Computed values

compound & symmetry & theory & result \\
\hline
K$_6$Co$_3$Br$_{14}$ & P3 & r2SCAN+U+rVV10 & orbital-resolved DOS at E$_F$ for Co 3d (eV⁻¹ per Co atom) 0.73; orbital-resolved DOS at E$_F$ for Br 4p (eV⁻¹ per Br atom) 0.67 \\
Tm$_3$Ni$_6$Ga$_2$ & Im$\bar{3}$m & r2SCAN meta-GGA & orbital-resolved DOS at E$_F$ for Tm 5d (eV⁻¹ per Tm atom) 0.59; orbital-resolved DOS at E$_F$ for Ni 3d (eV⁻¹ per Ni atom) 0.40; orbital-resolved DOS at E$_F$ for Ga 4s (eV⁻¹ per Ga atom) 0.033; orbital-resolved DOS at E$_F$ for Ga 4p (eV⁻¹ per Ga atom) 0.54 \\
TaCoNiRh & Pmmm & r2SCAN meta-GGA & orbital-resolved DOS at E$_F$ for Ta 5d (eV⁻¹ per Ta atom) 0.10; orbital-resolved DOS at E$_F$ for Co 3d (eV⁻¹ per Co atom) 0.50; orbital-resolved DOS at E$_F$ for Ni 3d (eV⁻¹ per Ni atom) 0.22; orbital-resolved DOS at E$_F$ for Rh 4d (eV⁻¹ per Rh atom) 0.19 \\
Zr$_6$MoRh$_5$ & Cmmm & r2SCAN meta-GGA & orbital-resolved DOS at E$_F$ for Zr 4d (eV⁻¹ per Zr atom) 0.62; orbital-resolved DOS at E$_F$ for Mo 4d (eV⁻¹ per Mo atom) 0.36; orbital-resolved DOS at E$_F$ for Rh 4d (eV⁻¹ per Rh atom) 0.55 \\
MgAuAs & F$\bar{4}$3m & r2SCAN meta-GGA & orbital-resolved DOS at E$_F$ for Au 5d (eV⁻¹ per Au atom) 0.029; orbital-resolved DOS at E$_F$ for As 4s (eV⁻¹ per As atom) 0.024; orbital-resolved DOS at E$_F$ for As 4p (eV⁻¹ per As atom) 0.16 \\
Y$_5$Ir$_2$Ga & I4/mcm & r2SCAN meta-GGA & orbital-resolved DOS at E$_F$ for Y 4d (eV⁻¹ per Y atom) 0.91; orbital-resolved DOS at E$_F$ for Ir 5d (eV⁻¹ per Ir atom) 0.33; orbital-resolved DOS at E$_F$ for Ga 4s (eV⁻¹ per Ga atom) 0.015; orbital-resolved DOS at E$_F$ for Ga 4p (eV⁻¹ per Ga atom) 0.69 \\
Ni$_2$GaSe$_2$S & Cc & r2SCAN meta-GGA & orbital-resolved DOS at E$_F$ for Ni 3d (eV⁻¹ per Ni atom) 0.21; orbital-resolved DOS at E$_F$ for Ga 4s (eV⁻¹ per Ga atom) 0.004; orbital-resolved DOS at E$_F$ for Ga 4p (eV⁻¹ per Ga atom) 0.011; orbital-resolved DOS at E$_F$ for Se 4p (eV⁻¹ per Se atom) 0.023; orbital-resolved DOS at E$_F$ for S 3p (eV⁻¹ per S atom) 0.050 \\
YMg$_2$Sn$_3$ & Cmmm & r2SCAN meta-GGA & orbital-resolved DOS at E$_F$ for Y 4d (eV⁻¹ per Y atom) 0.58; orbital-resolved DOS at E$_F$ for Sn 5s (eV⁻¹ per Sn atom) 0.076; orbital-resolved DOS at E$_F$ for Sn 5p (eV⁻¹ per Sn atom) 0.39 \\
WFe$_3$Al$_2$ & P4/mmm & r2SCAN meta-GGA & orbital-resolved DOS at E$_F$ for W 5d (eV⁻¹ per W atom) 0.39; orbital-resolved DOS at E$_F$ for Fe 3d (eV⁻¹ per Fe atom) 0.69; orbital-resolved DOS at E$_F$ for Al 3p (eV⁻¹ per Al atom) 0.14 \\
TiNi$_{15}$Si$_4$ & P4/mmm & r2SCAN meta-GGA & orbital-resolved DOS at E$_F$ for Ti 3d (eV⁻¹ per Ti atom) 0.13; orbital-resolved DOS at E$_F$ for Ni 3d (eV⁻¹ per Ni atom) 0.58; orbital-resolved DOS at E$_F$ for Si 3p (eV⁻¹ per Si atom) 0.10 \\
Hf$_2$TaRu$_5$Si$_2$ & P4/mbm & r2SCAN meta-GGA & orbital-resolved DOS at E$_F$ for Hf 5d (eV⁻¹ per Hf atom) 0.21; orbital-resolved DOS at E$_F$ for Ta 5d (eV⁻¹ per Ta atom) 0.17; orbital-resolved DOS at E$_F$ for Ru 4d (eV⁻¹ per Ru atom) 0.47; orbital-resolved DOS at E$_F$ for Si 3p (eV⁻¹ per Si atom) 0.080 \\
CuAu3Ge & P21/m & r2SCAN meta-GGA & orbital-resolved DOS at E$_F$ for Cu 3d (eV⁻¹ per Cu atom) 0.096; orbital-resolved DOS at E$_F$ for Au 5d (eV⁻¹ per Au atom) 0.082; orbital-resolved DOS at E$_F$ for Ge 4s (eV⁻¹ per Ge atom) 0.067; orbital-resolved DOS at E$_F$ for Ge 4p (eV⁻¹ per Ge atom) 0.39 \\
Y$_3$Au$_2$Ga$_3$ & Cmcm & r2SCAN meta-GGA & orbital-resolved DOS at E$_F$ for Y 4d (eV⁻¹ per Y atom) 0.60; orbital-resolved DOS at E$_F$ for Au 5d (eV⁻¹ per Au atom) 0.086; orbital-resolved DOS at E$_F$ for Ga 4s (eV⁻¹ per Ga atom) 0.017; orbital-resolved DOS at E$_F$ for Ga 4p (eV⁻¹ per Ga atom) 0.37 \\
TbRe2SiC & Cmcm & r2SCAN meta-GGA & orbital-resolved DOS at E$_F$ for Tb 5d (eV⁻¹ per Tb atom) 0.39; orbital-resolved DOS at E$_F$ for Re 5d (eV⁻¹ per Re atom) 0.65; orbital-resolved DOS at E$_F$ for Si 3p (eV⁻¹ per Si atom) 0.18; orbital-resolved DOS at E$_F$ for C 2p (eV⁻¹ per C atom) 0.071 \\
Ni2CoS6 & C2/m & r2SCAN+rVV10 & orbital-resolved DOS at E$_F$ for Ni 3d (eV⁻¹ per Ni atom) 0.12; orbital-resolved DOS at E$_F$ for Co 3d (eV⁻¹ per Co atom) 0.50; orbital-resolved DOS at E$_F$ for S 3p (eV⁻¹ per S atom) 0.27 \\
Hf$_3$RuIr$_2$ & Cmmm & r2SCAN meta-GGA & orbital-resolved DOS at E$_F$ for Hf 5d (eV⁻¹ per Hf atom) 0.47; orbital-resolved DOS at E$_F$ for Ru 4d (eV⁻¹ per Ru atom) 0.52; orbital-resolved DOS at E$_F$ for Ir 5d (eV⁻¹ per Ir atom) 0.52 \\
PtAg$_2$ & P$\bar{3}$m1 & r2SCAN meta-GGA & orbital-resolved DOS at E$_F$ for Pt 5d (eV⁻¹ per Pt atom) 0.57; orbital-resolved DOS at E$_F$ for Ag 4d (eV⁻¹ per Ag atom) 0.039 \\
LaY$_4$Rh$_5$ & P4/mmm & r2SCAN meta-GGA & orbital-resolved DOS at E$_F$ for La 5d (eV⁻¹ per La atom) 0.45; orbital-resolved DOS at E$_F$ for La 4f (eV⁻¹ per La atom) 0.058; orbital-resolved DOS at E$_F$ for Y 4d (eV⁻¹ per Y atom) 0.28; orbital-resolved DOS at E$_F$ for Rh 4d (eV⁻¹ per Rh atom) 0.42 \\
TiPt14Cu & P4/mmm & r2SCAN meta-GGA & orbital-resolved DOS at E$_F$ for Ti 3d (eV⁻¹ per Ti atom) 0.63; orbital-resolved DOS at E$_F$ for Pt 5d (eV⁻¹ per Pt atom) 1.12; orbital-resolved DOS at E$_F$ for Cu 3d (eV⁻¹ per Cu atom) 0.33 \\
Zr$_4$CSb$_2$N & P$\bar{3}$m1 & r2SCAN meta-GGA & orbital-resolved DOS at E$_F$ for Zr 4d (eV⁻¹ per Zr atom) 0.60; orbital-resolved DOS at E$_F$ for C 2p (eV⁻¹ per C atom) 0.096; orbital-resolved DOS at E$_F$ for Sb 5s (eV⁻¹ per Sb atom) 0.013; orbital-resolved DOS at E$_F$ for Sb 5p (eV⁻¹ per Sb atom) 0.44; orbital-resolved DOS at E$_F$ for N 2p (eV⁻¹ per N atom) 0.069 \\
Sr3Co2Ga3 & C2/m & r2SCAN meta-GGA & orbital-resolved DOS at E$_F$ for Sr 4d (eV⁻¹ per Sr atom) 0.32; orbital-resolved DOS at E$_F$ for Co 3d (eV⁻¹ per Co atom) 1.00; orbital-resolved DOS at E$_F$ for Ga 4s (eV⁻¹ per Ga atom) 0.046; orbital-resolved DOS at E$_F$ for Ga 4p (eV⁻¹ per Ga atom) 0.56 \\
TiTa$_3$V$_8$ & P3m1 & r2SCAN meta-GGA & orbital-resolved DOS at E$_F$ for Ti 3d (eV⁻¹ per Ti atom) 1.50; orbital-resolved DOS at E$_F$ for Ta 5d (eV⁻¹ per Ta atom) 0.69; orbital-resolved DOS at E$_F$ for V 3d (eV⁻¹ per V atom) 1.05 \\
ordered Ba$_{0.5}$Sr$_{0.5}$Zn$_2$ & Imm2 & r2SCAN meta-GGA & orbital-resolved DOS at E$_F$ for Ba 5d (eV⁻¹ per Ba atom) 0.88; orbital-resolved DOS at E$_F$ for Sr 4d (eV⁻¹ per Sr atom) 0.68; orbital-resolved DOS at E$_F$ for Zn 3d (eV⁻¹ per Zn atom) 0.005 \\
Sr$_3$PtCu & P2$_1$/m & r2SCAN meta-GGA & orbital-resolved DOS at E$_F$ for Sr 4d (eV⁻¹ per Sr atom) 0.58; orbital-resolved DOS at E$_F$ for Pt 5d (eV⁻¹ per Pt atom) 0.11; orbital-resolved DOS at E$_F$ for Cu 3d (eV⁻¹ per Cu atom) 0.057 \\
C$_{18}$H$_{16}$BrS$_8$ & P$\bar{1}$ & r2SCAN+rVV10 & orbital-resolved DOS at E$_F$ for C 2p (eV⁻¹ per C atom) 0.097; orbital-resolved DOS at E$_F$ for H 1s (eV⁻¹ per H atom) 0.004; orbital-resolved DOS at E$_F$ for S 3p (eV⁻¹ per S atom) 0.37; orbital-resolved DOS at E$_F$ for Br 4p (eV⁻¹ per Br atom) 0.006 \\
AuZn$_2$Ga$_8$ & C2/m & r2SCAN meta-GGA & orbital-resolved DOS at E$_F$ for Au 5d (eV⁻¹ per Au atom) 0.076; orbital-resolved DOS at E$_F$ for Zn 3d (eV⁻¹ per Zn atom) 0.008; orbital-resolved DOS at E$_F$ for Ga 4s (eV⁻¹ per Ga atom) 0.074; orbital-resolved DOS at E$_F$ for Ga 4p (eV⁻¹ per Ga atom) 0.26 \\
Pd$_8$As$_2$S & C2/m & r2SCAN meta-GGA & orbital-resolved DOS at E$_F$ for Pd 4d (eV⁻¹ per Pd atom) 0.38; orbital-resolved DOS at E$_F$ for As 4s (eV⁻¹ per As atom) 0.11; orbital-resolved DOS at E$_F$ for As 4p (eV⁻¹ per As atom) 0.40; orbital-resolved DOS at E$_F$ for S 3p (eV⁻¹ per S atom) 0.71 \\
Y2RuPd & P4/mmm & r2SCAN meta-GGA & orbital-resolved DOS at E$_F$ for Y 4d (eV⁻¹ per Y atom) 0.40; orbital-resolved DOS at E$_F$ for Ru 4d (eV⁻¹ per Ru atom) 0.43; orbital-resolved DOS at E$_F$ for Pd 4d (eV⁻¹ per Pd atom) 0.20 \\
Sc3TiAl4 & P4/mmm & r2SCAN meta-GGA & orbital-resolved DOS at E$_F$ for Sc 3d (eV⁻¹ per Sc atom) 0.47; orbital-resolved DOS at E$_F$ for Ti 3d (eV⁻¹ per Ti atom) 0.67; orbital-resolved DOS at E$_F$ for Al 3p (eV⁻¹ per Al atom) 0.079 \\
ZrPt$_5$Zn$_4$ & P4/mmm & r2SCAN meta-GGA & orbital-resolved DOS at E$_F$ for Zr 4d (eV⁻¹ per Zr atom) 0.78; orbital-resolved DOS at E$_F$ for Pt 5d (eV⁻¹ per Pt atom) 0.32; orbital-resolved DOS at E$_F$ for Zn 3d (eV⁻¹ per Zn atom) 0.007 \\
La5Au3 & P63/mcm & r2SCAN meta-GGA & orbital-resolved DOS at E$_F$ for La 5d (eV⁻¹ per La atom) 1.09; orbital-resolved DOS at E$_F$ for La 4f (eV⁻¹ per La atom) 0.12; orbital-resolved DOS at E$_F$ for Au 5d (eV⁻¹ per Au atom) 0.084 \\
Zr$_2$NiGa$_3$ & Cm & r2SCAN meta-GGA & orbital-resolved DOS at E$_F$ for Zr 4d (eV⁻¹ per Zr atom) 0.80; orbital-resolved DOS at E$_F$ for Ni 3d (eV⁻¹ per Ni atom) 0.54; orbital-resolved DOS at E$_F$ for Ga 4s (eV⁻¹ per Ga atom) 0.013; orbital-resolved DOS at E$_F$ for Ga 4p (eV⁻¹ per Ga atom) 0.16 \\